Calculated properties

We ran r2SCAN+rVV10 on BiAl₂O₅ [Pnnm] and found that its ΔH_f is -2.49 eV per atom.
We ran DFT-r2SCAN on Mg2NbN3 [P21/c] and found that its bulk modulus B is 167 GPa.
When LiScGaZr₂N₅ [P3m1] is calculated with DFT-HSE06, the theoretical min. direct gap is 2.55 eV and the theoretical band gap in the presence of spin-orbit coupling is 1.86 eV.
When hexagonal Mn₃Ge is calculated with DFT-r2SCAN, the magnetic moment is 0.66 Bohr magnetons per atom. Measurements on Mn3Ge (D0_22, I4/mmm) find a saturation moment per atom of 0.23 μB (298 K, composition Mn3.4Ge).
When BaFe₂TiO₆ [R3m] is calculated with r2SCAN+U, the theoretical band gap is 0.47 eV.
When La3BiO6 [Cmc21] is calculated with DFT-HSE06, the theoretical band gap is 3.09 eV.
When TaCo [Pm-3m] is calculated with DFT-r2SCAN, the largest local moment is 1.69 Bohr magnetons, the volume magnetization μ_0M is 0.74 T, the magnitude of the spin polarization at the Fermi level is 32 % and the ferromagnetic stabilization energy relative to the lowest competing magnetic order is 47.7 meV per magnetic atom.
We ran r2SCAN+rVV10 on Y2Rh3AuZn2 [P4/mmm] and found that its bulk modulus B is 134 GPa.
When GeRu₂O₇ [P2₁/m] is calculated with r2SCAN+rVV10, the mass density is 6.24 g/cc, the energy above the lowest-energy combination of other phases is 71 meV/atom and the cohesive energy per atom is 4.99 eV per atom.
When Zn₃BN₃ [P6₃/m] is calculated with DFT-r2SCAN, the atomic volume is 12.2 Å3/atom.
We ran DFT-r2SCAN on Ba₂CuO₂(BO₃) [P2₁] and found that its ΔH_f is -2.37 eV per atom.
We ran DFT-r2SCAN on A15 V3Si [Pm-3n] (remark: the magnetic order is undecided) and found that its largest local moment is 0.18 Bohr magnetons, its volume magnetization μ_0M is 0.17 T, its magnitude of the spin polarization at the Fermi level is 32 % and its ferromagnetic stabilization energy relative to the lowest competing magnetic order is 4 meV per magnetic atom.